Na2O2 (space group Pnma) by HSE06 hybrid DFT -> calculated band gap 4.16 eV